Computed values

α-cristobalite SiO2(101) with an F coverage of 4.9 nm⁻², ligand transfer F* + HBr → Br* + HF, which hands Br to a top Si atom (originally bonded to 3 O and 1 F), 1.63 nm² cell by RPBE//r2SCAN+rVV10 (remark: r2SCAN+rVV10 missed its lab check on barriers) -> activation barrier (from the adsorbed state) 1.80 eV, transition-state energy (relative to the separated reactants) 1.90 eV, reverse barrier (from the adsorbed products) 1.23 eV, overall barrier (largest rise from any state to a later one, desorption included) 1.90 eV
bare AlAs(110), reaction H2S(g) → SH* + H* (dissociative adsorption; SH goes to the Al atom and H to the As atom) at two bonded surface atoms (bare Al and bare As), 1.36 nm² cell by HSE06-D3(BJ)//r2SCAN+rVV10 (remark: r2SCAN+rVV10 missed its lab check on barriers) -> activation barrier (from the adsorbed state) 0.96 eV, transition-state energy (relative to the separated reactants) -0.23 eV, reverse barrier 1.15 eV
(110)-oriented Si with an otherwise H-saturated surface, reaction Ga(CH3)2* + H* → GaCH3* + CH4(g) (elimination from an adsorbed fragment; the group's CH3 leaves with the other site's H, and its Ga atom bonds to that site) at two bonded surface atoms (Si-Ga(CH3)2 and Si-H), 1.25 nm² cell by HSE06-D3(BJ)//r2SCAN+rVV10 with a CCSD(T) cluster correction (remark: not checked against measurements) -> activation barrier 2.37 eV, reverse barrier (from the adsorbed products) 1.38 eV
amorphous As2Se3, reaction As-As + H2 → As-H + H-As of one molecule with one As-As bond, at the bond with the lowest transition state found by PBE0-D3(BJ) on r2SCAN+rVV10 geometries (remark: barely checked against measurements; a learned potential made the glass; probably about 0.2 eV too low, to judge by coupled cluster on molecules) -> activation barrier (from the molecule's lowest state beside the bond) 1.72 eV
a-Si3N4 (NH2 areal density = 4.3 nm⁻², NH areal density = 4.3 nm⁻²), etch step (*N)3Si(NH2) + HF(g) + NH3(g) → (*N)3SiF + NH3(g) + NH3(g) (HF replacing NH2, with NH3 as the proton's relay), at the Si that starts bonded to N at 1.72, N at 1.75, N at 1.77 and N at 1.77 Å, whose 1.72 Å bond breaks, 1.16 nm² cell by r2SCAN+rVV10 (remark: this method missed its lab check on barriers; its edge-sharing tetrahedra may be unusually reactive; one patch of a glass that a learned potential made; one site of one small amorphous model; the barrier may be largely the molecule's release from another site; the surface is metastable, as it has a lower form) -> activation barrier (from the adsorbed state) 1.36 eV
H-terminated InN(0001), reaction AlCH3(g) + H* → AlH(CH3)* (insertion in a surface bond) at a surface In atom, H on three top atoms in four, 1.30 nm² cell by RPBE//r2SCAN+rVV10 (remark: not checked against measurements; a carrier lies partly on the slab's underside) -> activation barrier (from the adsorbed state) 0.43 eV, transition-state energy (relative to the separated reactants) -1.09 eV, reverse barrier 0.65 eV
2×1-reconstructed Si(001) surface with its top layer of Ge, otherwise clean, reaction CH2CH(CH3)2* → H* + CH2C(CH3)2(g) (β-hydride elimination; the group's β H atom goes to a surface Ge atom that is two bonds from its site) at the two atoms of one dimer (Ge-CH2CH(CH3)2 and Ge-H), 2.36 nm² cell by rev-vdW-DF2//r2SCAN+rVV10 (remark: not checked against measurements; a state with two lone dangling bonds may have a lower, spin-polarized form) -> activation barrier 1.32 eV, reverse barrier (from the adsorbed products) 0.51 eV, overall barrier (largest rise from any state to a later one, desorption included) 1.87 eV
bare GaN(10-10), etch step *GaBr + HBr(g) → *GaBr-Br + H (on 1 N), where Br is shared with Ga (HBr splitting its H-Br bond; once the site has reacted with 1 HBr), 0.99 nm² cell by r2SCAN+rVV10 (remark: not checked against measurements; a barrierless path may exist; the molecule first splits at other atoms; the saddle may be that of another motion) -> activation barrier (from an intermediate) 0.38 eV, transition-state energy (relative to the separated reactants) -0.64 eV
bare InAs(110), etch step COF2(g) → COF (on 1 As) + F (on 1 In) (COF2 breaking its C-F bond), 1.57 nm² cell by r2SCAN+rVV10 (remark: not checked against measurements; a higher saddle may lie on the way; the path starts from an adduct; the saddle covers only a later part of the step) -> activation barrier (from the adsorbed state) 0.59 eV, transition-state energy (relative to the separated reactants) 0.09 eV, overall barrier (largest rise from any state to a later one) 0.59 eV
fluorinated α-phase Al2O3(0001) with 15.3 F per square nanometre, ligand transfer F* + TaCl5 → Cl* + TaFCl4, which hands Cl to a top Al atom (originally bonded to 3 O and 3 F), 1.37 nm² cell by r2SCAN+rVV10 (remark: this method missed its lab check on barriers; a lower path may exist; a surface atom is also pulled from its site) -> activation barrier (from the adsorbed state) 2.27 eV, transition-state energy (relative to the separated reactants) 1.92 eV, reverse barrier (from an intermediate) 0.29 eV
amorphous HfF4, ligand transfer F* + HCOOH → HCOO* + HF, which hands HCOO to a top Hf atom (originally bonded to 6 F), 1.39 nm² cell by RPBE//r2SCAN+rVV10 (remark: r2SCAN+rVV10 missed its lab check on barriers; a lower path may exist; one site of one small amorphous model) -> activation barrier (from the adsorbed state) 1.83 eV, transition-state energy (relative to the separated reactants) 1.20 eV, reverse barrier (from the adsorbed products) 1.09 eV
ZnF2(110), ligand transfer F* + AlCl(CH3)2 → Cl* + AlF(CH3)2, which hands Cl to a top Zn atom (originally bonded to 5 F; already with 1 Cl in place of as many F), 1.65 nm² cell by r2SCAN+rVV10 (remark: this method missed its lab check on barriers; a higher saddle may lie on the way; a lower path may exist; other bonds change too) -> activation barrier (from the start of the path) 0.37 eV, transition-state energy (relative to the separated reactants) -1.87 eV, reverse barrier (from the adsorbed products) 0.04 eV